Computed values

Within PBE, HfZrTiGeO₈ in I4̄ (+3% biaxial strain in the (001) plane) is found to have a strain energy per atom of 24.84 meV/atom and an average in-plane stress (tensile positive) of 12.02 GPa.
Sc5AlN6 in P31m was studied in PBE, where its atomic volume equals 13 Å3/atom.
GeSc₂Se₂Te₂ in P1 was studied in PET-OMat-S (machine-learned potential), where its shear modulus (VRH average) equals 19.77 GPa, its VRH Young's modulus equals 46.99 GPa, its frequency of the highest optical mode at Γ in the computed cell equals 253.8 cm-1 and its energy relative to the ordered Imm2 structure equals 22.29 meV/atom.
NaCuO in P4/mmm was studied in PBE, where its electron band mass equals 0.57 m_0.
Within r2SCAN, quadruple perovskite CaCu₃Cr₄O₁₂ is found to have a magnetic moment of 0.2 μB per atom.
Within HSE06@PBE, BaSrZr2O6 in Amm2 is found to have a calculated band-gap energy of 5.1 eV.
Within PBEsol, Na₃ScI₆ in Fm3̄m is found to have a calculated band-gap energy of 2.0 eV.
BaSrHf₂O₆ in P4/mmm (+1% uniaxial strain along [001]) was studied in r2SCAN, where its unit-cell parameter a equals 4.127 Å, its lattice parameter c equals 8.351 Å, its ρ_calc equals 7.916 g cm⁻³, its average nearest-neighbor distance ⟨d_NN⟩ equals 2.236 Å, its minimum first-shell coordination distance d_min of Hf equals 2.058 Å and its longest Hf bond length in the first coordination shell equals 2.117 Å.
WAlN2 in P3m1 (-1.2% biaxial strain in the (0001) plane) was studied in PET-OMAD-S (machine-learned potential), where its strain energy per atom equals 4.527 meV/atom and its average in-plane stress (tensile positive) equals -5.102 GPa.
Within r2SCAN, a two-dimensional crystal of GaTe is found to have a valence band maximum below the vacuum level of 5.5 eV.
SiO₂ in Ima2 (+1.5% biaxial strain in the (001) plane, other dimensions held) was studied in r2SCAN (remark: doubtful), where its hole eff. mass (directional harmonic avg.) equals 4.445 m_0.
Within rev-vdW-DF2, h-BN in P6₃/mmc (-4.5% biaxial strain in the (0001) plane) is found to have a strain energy per atom of 137.8 meV/atom and an average in-plane stress (tensile positive) of -60.80 GPa.
ZrHfSiO₆ in P2 (at 1 GPa) was studied in r2SCAN, where its calculated band-gap energy equals 5.2 eV.
AgZn in P-6m2 was studied in LDA, where its average DOS within approximately ±0.2 eV of the Fermi level equals 0.296 states/eV per atom, its Fermi velocity averaged over the Fermi surface equals 11.50 10⁵ m/s, its energy per atom referenced to the CsCl-type structure equals 13.18 meV/atom, its shear modulus (VRH average) equals 37.86 GPa, its VRH Young's modulus equals 103.0 GPa and its polycrystalline Poisson's ratio ν (Hill average) equals 0.360.
Sr₂HfRuO₆ in I4/m was studied in HSE06, where its calculated band-gap energy equals 0.0 eV.
Within PBE, SrCdF₄ in P4/mmm is found to have an E_f of -3.0 eV atom⁻¹.
paraelectric LiTaO₃ was studied in r2SCAN (remark: doubtful), where its electron band mass equals 0.65 m_0.
Within PBE, Hf₃Zr₂N₅ in C2/m (+1.5% biaxial strain in the (001) plane) is found to have a calculated band-gap energy of 0.0 eV.
Within CHGNet 0.3.0 (machine-learned potential), ZrSi₂O₆ in C222 (+1.5% biaxial strain in the (001) plane) is found to have a strain energy per atom of 1.762 meV/atom and an average in-plane stress (tensile positive) of 1.059 GPa.
AgHg₂GaS₄ in Pmn2₁ was studied in SCAN (remark: doubtful: it includes the strain energy of another functional's geometry), where its E_f equals -0.4 eV atom⁻¹.
Within optB88-vdW, Ta₅C₃Si₂ in C2/m (at 3 GPa) is found to have an average DOS within approximately ±0.2 eV of the Fermi level of 0.380 states/eV per atom.
Hf₂ZrTiO₈ in Amm2 was studied in PBEsol, where its E_f equals -3.4 eV atom⁻¹.
Within MACE-MPA-0 (machine-learned potential), C15 ThIr₂ is found to have a bulk modulus B of 211 GPa.
Within revTPSS, MgCdW2O8 in P2 is found to have a calculated E_g (direct) of 3.234 eV.
Within r2SCAN+rVV10, FeZnO₂ in P4mm (remark: doubtful: it relaxed to a cell whose proportions differ from the given one's by over 8%) is found to have a magnetic moment of 1.0 μB per atom.
ZnSnO₃ in R3c was studied in r2SCAN (remark: doubtful: it includes the strain energy of another functional's geometry), where its relative energy vs. the Cm polymorph equals -198.3 meV/atom.
LaMnFeGe₂ in I4̄m2 was studied in PBEsol (remark: doubtful), where its average DOS within approximately ±0.2 eV of the Fermi level equals 0.501 states/eV per atom and its spin polarization near E_F equals 16.87 %.
HfZrO₄ in P2₁ (-1.6% biaxial strain in the (100) plane) was studied in PBE, where its unit-cell parameter a equals 5.226 Å, its unit-cell parameter b equals 5.134 Å, its lattice parameter c equals 5.266 Å, its ρ_calc equals 7.957 g cm⁻³, its average nearest-neighbor distance ⟨d_NN⟩ equals 2.078 Å and its minimum first-shell coordination distance d_min of Hf equals 2.039 Å.
Within PBEsol, wurtzite ZnSe (+0.75% biaxial strain in the (0001) plane) is found to have a min. optical phonon freq. at Γ (imag. as negative) of 53.30 cm-1.
cubic perovskite BaTiO₃ (+1.5% biaxial strain in the (110) plane) was studied in rigid-ion Morse (force field), where its strain energy per atom equals 6.047 meV/atom and its average in-plane stress (tensile positive) equals 4.922 GPa.
TaGeSi in Fdd2 (+0.5% uniaxial strain along [100]) was studied in r2SCAN, where its longest Si bond length in the first coordination shell equals 3.312 Å and its mean strain normal to the load axis equals -0.109 %.
InSc₃Al₂N₆ in P3m1 was studied in PBE, where its hole eff. mass (directional harmonic avg.) equals 0.638 m_0.